Simulation summary

With r2SCAN meta-GGA, we obtain for an In atom (neighbours O at 2.10, 2.14, 2.16, 2.18 and 2.18 Å; nearest metal Ga at 3.36 Å; 3.1 Å from the defect) at interstitial H (charge 0; as H on metal; nearest metals In at 2.3 Å, Ga at 3.1 Å, In at 3.1 Å, Zn at 3.2 Å and In at 3.2 Å) in low-density a-InGaZnO<sub>4</sub> (ρ = 5.24 g/cm³) (remark: a learned potential made the glass; this form is never the stable one in HSE06) a s-channel spin population in the atom's projector augmented-wave sphere of -0.002 electrons, an on-site p spin magnetisation within the PAW radius of -0.002 electrons and a spin-up minus spin-down d occupation in the atom's PAW sphere of 0.000 electrons.

With r2SCAN+rVV10, we obtain for the band of the symmetric C-H stretch of CH3 bonded to O (8 modes per cell) on (101) facet of SiO<sub>2</sub> (α-cristobalite) terminated by OCH<sub>3</sub> at an areal density of 4.9 nm⁻² (1.6 nm² cell) an average length of the stretching bonds of 1.094 Å and a Cartesian force constant of the bonded pair projected onto the bond axis of 29.5 eV/Å².